Within r2SCAN molecular dynamics, one impact of a neutral 15 eV He atom on bare W(100) (incident along the normal, on a line that passes 1.86 Å from W at the top and 1.99 Å from W at the top, slab at 0 K, depths below the host's highest atom, negative above it) (remark: one trajectory, not a mean) is found to have a projectile depth at 58.9 fs of -3.54 angstrom.

One impact of a neutral 25 eV H atom on bare Cu(111) (incident along the normal, on a line that passes 0.71 Å from Cu at the top and 1.90 Å from Cu at the top, slab at 0 K, depths below the host's highest atom, negative above it) was studied in r2SCAN molecular dynamics (remark: the slab is thin for this impact; one trajectory, not a mean; leaves out the loss to the electrons, which may be larger), where its projectile depth at 5.7 fs equals 0.63 angstrom, its projectile depth at 6.6 fs equals 1.06 angstrom, its projectile depth at 12 fs equals 3.39 angstrom, its projectile depth at 16.8 fs equals 5.80 angstrom, its projectile depth at 21.7 fs equals 8.14 angstrom and its projectile depth at 23.5 fs equals 8.72 angstrom.

One impact of a neutral 5 eV Cl atom on fluorinated monoclinic HfO₂(1̄11) with 18.3 × 10¹⁴ F atoms/cm² (θ = 0° from the surface normal, impact parameter b = 1.14 Å (F, height 1.0 Å) and 1.30 Å (Hf, depth 0.5 Å), T_slab = 0 K, depth = 0 at the topmost host atom, negative above) was studied in r2SCAN molecular dynamics (remark: one trajectory, not a mean), where its projectile depth at 93.8 fs equals -1.32 angstrom, its projectile depth at 129.8 fs equals -1.64 angstrom, its projectile depth at 171.8 fs equals -2.05 angstrom, its projectile depth at 213.8 fs equals -2.61 angstrom, its projectile depth at 255.8 fs equals -3.21 angstrom and its projectile depth at 294.8 fs equals -3.80 angstrom.

One impact of a neutral 50 eV Ar atom on bare silicon (100) with p(2×2) dimer buckling (incident along the normal, aimed at a point 0.1 Å from the middle of the widest gap between the top atoms, on a line that passes 2.00 Å from Si 1.4 Å below the top and 0.10 Å from Si 2.7 Å below the top, slab at 0 K, depths below the host's highest atom, negative above it) was studied in r2SCAN molecular dynamics (remark: the slab is thin for this impact; one trajectory, not a mean), where its projectile depth at 26.6 fs equals 1.55 angstrom, its projectile depth at 29.8 fs equals 1.74 angstrom, its projectile depth at 177.4 fs equals 3.76 angstrom, its projectile depth at 345.4 fs equals 2.40 angstrom, its projectile depth at 495.4 fs equals 0.57 angstrom and its projectile depth at 609.4 fs equals -1.95 angstrom.

One impact of a neutral 6.8 eV Xe atom on clean Pt(111) (incident at 30° from the normal, on a line that passes 0.41 Å from Pt at the top and 0.81 Å from Pt 2.3 Å below the top, slab at 0 K, depths below the host's highest atom, negative above it) was studied in r2SCAN molecular dynamics (remark: one trajectory, not a mean), where its projectile depth at 1.3 fs equals -4.41 angstrom, its projectile depth at 24 fs equals -3.78 angstrom, its projectile depth at 44.4 fs equals -3.21 angstrom, its projectile depth at 65 fs equals -2.65 angstrom, its projectile depth at 86.5 fs equals -2.11 angstrom and its projectile depth at 101.9 fs equals -1.87 angstrom.

Within r2SCAN molecular dynamics, one impact of a neutral 36 eV Ar atom on graphite(0001) surface (at normal incidence, aiming point 0.1 Å from the center of the largest gap between surface atoms, line of incidence 1.32 and 1.36 Å from two surface C atoms, substrate at 0 K, depths relative to the highest substrate atom, positive into the substrate) (remark: one trajectory, not a mean) is found to have a projectile depth at 59.1 fs of -1.27 angstrom, a projectile depth at 76.5 fs of -1.93 angstrom, a projectile depth at 92.1 fs of -2.58 angstrom and a projectile depth at 107.7 fs of -3.26 angstrom.

Within r2SCAN molecular dynamics, one impact of a neutral 15 eV Ar atom on bare Ru(0001) (incident along the normal, aimed at a point 0.1 Å from the middle of the widest gap between the top atoms, on a line that passes 1.46 Å from Ru at the top and 1.58 Å from Ru at the top, slab at 0 K, depths below the host's highest atom, negative above it) (remark: one trajectory, not a mean) is found to have a projectile depth at 56.7 fs of -0.89 angstrom, a projectile depth at 76 fs of -1.54 angstrom, a projectile depth at 91.2 fs of -2.20 angstrom, a projectile depth at 105.4 fs of -2.85 angstrom, a projectile depth at 119.4 fs of -3.50 angstrom and a projectile depth at 133.4 fs of -4.15 angstrom.

One impact of a neutral 25 eV Ar atom on clean Mo(110) (normal incidence, impact parameters 1.56 and 1.68 Å to two top-layer Mo atoms, slab at 0 K, depth measured from the topmost host atom, positive inward) was studied in r2SCAN molecular dynamics (remark: one trajectory, not a mean), where its projectile depth at 1.2 fs equals -3.92 angstrom, its projectile depth at 7.1 fs equals -3.27 angstrom, its projectile depth at 13 fs equals -2.62 angstrom, its projectile depth at 19 fs equals -1.97 angstrom, its projectile depth at 25.3 fs equals -1.33 angstrom and its projectile depth at 32.8 fs equals -0.70 angstrom.

Within r2SCAN molecular dynamics, one impact of a neutral 25 eV Ar atom on reorganized amorphous Si₃N₄ network with fluorine and NH present (normal incidence, impact parameters 0.33 Å to H (1.0 Å deep) and 0.78 Å to N (1.8 Å deep), slab at 0 K, depth measured from the topmost host atom, positive inward) (remark: one trajectory, not a mean; a learned potential made the glass) is found to have a projectile depth at 37.5 fs of 1.17 angstrom, a projectile depth at 49.7 fs of 1.71 angstrom, a projectile depth at 82 fs of 2.55 angstrom, a projectile depth at 161.3 fs of 1.34 angstrom, a projectile depth at 227.8 fs of -0.43 angstrom and a projectile depth at 271.7 fs of -1.66 angstrom.

Within r2SCAN molecular dynamics, one impact of a neutral 25 eV Ar atom on MoS₂ in the monolayer limit (normal incidence, impact parameters 1.44 and 1.89 Å to two top-layer S atoms, slab at 0 K, depth measured from the topmost host atom, positive inward) (remark: one trajectory, not a mean) is found to have a projectile depth at 77.1 fs of 0.36 angstrom, a projectile depth at 155 fs of -0.39 angstrom, a projectile depth at 187.5 fs of -1.56 angstrom, a projectile depth at 199.2 fs of -2.17 angstrom and a projectile depth at 221.5 fs of -3.36 angstrom.

One impact of a neutral 25 eV Ar atom on amorphous SiO₂ slab bearing 1.4 free OH groups per square nanometer (incident along the normal, aimed at a point 0.1 Å from the middle of the widest gap between the top atoms, on a line that passes 0.78 Å from O 3.4 Å below the top and 1.48 Å from Si 3.7 Å below the top, slab at 0 K, depths below the host's highest atom, negative above it) was studied in r2SCAN molecular dynamics (remark: one trajectory, not a mean; a learned potential made the glass), where its projectile depth at 1.2 fs equals -0.57 angstrom, its projectile depth at 7.1 fs equals 0.08 angstrom, its projectile depth at 13 fs equals 0.72 angstrom, its projectile depth at 19.1 fs equals 1.37 angstrom, its projectile depth at 25.6 fs equals 2.01 angstrom and its projectile depth at 27.1 fs equals 2.13 angstrom.